| Compound | System | Method | Remark | C_Q(¹⁷O) [MHz] | Quadrupolar asymmetry |
|---|---|---|---|---|---|
| amorphous InGaZnO4 of low density (5.53 g/cm³) | O atom (bonded to 1 In, 1 Ga and 1 Zn; 3.14 Å from the defect) at an O vacancy holding one H (charge +1; as H on metal; the missing O was bonded to 2 In, 1 Ga and 1 Zn; nearest metals Ga at 1.7 Å, Zn at 2.0 Å, In at 2.6 Å, In at 2.9 Å and Ga at 3.2 Å) | r2SCAN | such values missed their lab check; a learned potential made the glass | 5.77 | 0.13 |